In-Ga-O in the amorphous phase (In:Ga at. ratio 1:2), Ga atom (bonded to 4 O at 1.79 to 1.92 Å), pristine structure from quench run 7
functional: LAK on r2SCAN geometries
remark: such values missed their lab check; a learned potential made the glass
⁷¹Ga quadrupolar coupling constant C_Q: 30.2 MHz

initially clean Nb(110) after adsorption of 13.0 S atoms per nm², 0.92 nm² slab cell
functional: r2SCAN+rVV10
remark: a rebuilt layer, which a real surface needn't reach
nbb,broken per simulation cell: 22